SiO₂(101) surface (α-cristobalite) bearing 4.9 OH/nm² as single silanols, reaction O-Ni(EtCp)* + H2O → O-Ni(OH)* + EtCpH (co-reactant's ligand exchange; following O-H* + Ni(EtCp)2 → O-Ni(EtCp)* + EtCpH; the grafted Ni is bonded to one O and one OH of the surface), lateral cell area of 1.63 nm²
functional: transition-state theory on rev-vdW-DF2//r²SCAN+rVV10
remark: r2SCAN+rVV10 missed its lab check on barriers; a lower path may exist; the products lie above the transition state
log10[k(300 °C)/s⁻¹], starting from the adsorbed state: 1.8
log10[k(400 °C)/s⁻¹], starting from the adsorbed state: 3.4

Si, substitutional aluminum adjacent to an interstitial oxygen atom (Al_Si–Oᵢ), net magnetization 1 μB (q = 0), 0 μB (q = -1)
functional: r2SCAN
remark: one charge is never the lowest (negative U)
ΔQ (0/-1): 0.95 amu^½ Å
max. atomic displacement, 0/-1: 0.07 angstrom